| Compound | Space group | Case | Functional | Remark | Substitution energy [eV] |
|---|---|---|---|---|---|
| AlB2-type TiB2 | P6/mmm, no. 191 | point defect Li_Ti, 1-in-8 replacement | OFR2 | doubtful: it includes the strain energy of another functional's geometry | 3.26 |
| potassium bromide KBr3 | R-3m, no. 166 | point defect Cl_Br (2-fold site), 1-in-24 replacement | r²SCAN+rVV10 | - | 0.26 |
| yttrium copper tungsten oxide YCuW2O8 | P2/c, no. 13 | point defect Pb_Cu, 1-in-4 replacement | r2SCAN meta-GGA | - | 0.35 |
| iron silicide Fe2Si | P-3m1, no. 164 | point defect Sn_Si, 1-in-12 replacement | HSE06 hybrid DFT | doubtful: it includes the strain energy of another functional's geometry | 1.53 |